Calculated properties

a-HfO2 (6.7 F/nm²), Hf atom (bonded to 3 N and 5 C, and to F of the surface) of intact adsorbed HfCp(NMe2)3, θ = 0.84 nm⁻²
functional: r2SCAN on r2SCAN+rVV10 geometries
remark: one small patch, and a learned potential made the glass; the surface is metastable, as it has a lower form
Bader charge on Hf in the ground state: 2.33 e
Bader charge on core-ionised Hf, counting the hole's positive charge: 2.26 e
extra electrons in the adsorbate's Bader volumes with the core hole relative to the ground state (overestimate of charge transfer): 0.16

iridium (Fm-3m), (111) cleavage through a layer of substitutional Hf on Ir sites, Hf in the uncleaved crystal, Hf areal density 3.91 nm⁻², i.e. 1 per 4 primitive 2D cells, uncharged cell, interlayer spacing 2.22 Å at the cut
functional: r2SCAN
QTAIM atomic charge q(Hf): 1.83 e
minimum Hf-Ir distance: 2.718 Å
out-of-plane expansion at the sheet: 0.12 Å

β-Si3N4(0001) with 6.0 F and 6.0 NH per nm², Hf atom (bonded to 4 F, and to F of the surface) of intact adsorbed HfF4, coverage 0.67 per nm²
functional: r2SCAN on r2SCAN+rVV10 geometries
Bader charge on Hf in the ground state: 2.73 e
Bader charge on core-ionised Hf, counting the hole's positive charge: 3.00 e
extra electrons in the adsorbate's Bader volumes with the core hole relative to the ground state (overestimate of charge transfer): 0.08

α-cristobalite SiO2(101) with a surface NH2 density of 4.9 nm⁻², Hf atom (bonded to 4 Cl, and to N and O of the surface) of intact adsorbed HfCl4, θ = 0.61 nm⁻²
functional: r2SCAN on r2SCAN+rVV10 geometries
remark: one of several forms of this termination; the surface is metastable, as it has a lower form
Bader charge on Hf in the ground state: 2.42 e
Bader charge on core-ionised Hf, counting the hole's positive charge: 2.42 e
extra electrons in the adsorbate's Bader volumes with the core hole relative to the ground state (overestimate of charge transfer): 0.21

monoclinic HfO2(001) between Ti3AlC(001) electrodes, Hf atom (bonded to 4 O at 1.98 to 2.47 Å, 1 Al at 2.97 Å and 1 Ti at 3.19 Å; 3.4 Å from the defect's centre; 2.6 Å into the monoclinic HfO2(001) from the electrode's outer plane) at F on O's site (2.7 Å into the monoclinic HfO2(001) from the electrode's outer plane) in a stack
functional: r2SCAN
remark: one small model of the interface; atoms move off their sites; the stack's own moments are left out
Bader charge on Hf in the ground state: 1.84 e
occupancy gain of the atom carrying the core hole (states within about ±1 eV of E_F): 0.71

wurtzite aluminium nitride (P63mc), hafnium atom occupying an aluminum lattice site complexed with a nitrogen self-interstitial (Hf(Al)–N(i)), charge -2, atom: Hf with 5 N at 2.07 to 2.12 Å, part of the defect
functional: r2SCAN
ground-state Bader charge of Hf: 2.20 e

tungsten mononitride (Pm-3m), hafnium interstitial (Hf(i))
functional: r2SCAN
QTAIM atomic charge q(Hf): 2.10 e
Hf site moment, m(Hf): 0 μ_B
defect relaxation volume: 11.9 Å³
minimum Hf-N distance: 2.14 Å

orthorhombic Hf0.5Zr0.5O2 sandwiched between two TiN(111) electrodes, Hf atom (bonded to 5 O at 2.01 to 2.20 Å and 1 Ti at 3.43 Å; 2.5 Å from the defect's centre; 2.8 Å into the orthorhombic Hf0.5Zr0.5O2 from the electrode's outer plane that the polarization points away from) at an O vacancy (1.4 Å outside the electrode's outer plane that the polarization points away from) in a stack
functional: r2SCAN
remark: one small model of the interface; the stack's own moments are left out
Bader charge on Hf in the ground state: 1.99 e
occupancy gain of the atom carrying the core hole (states within about ±1 eV of E_F): 0.58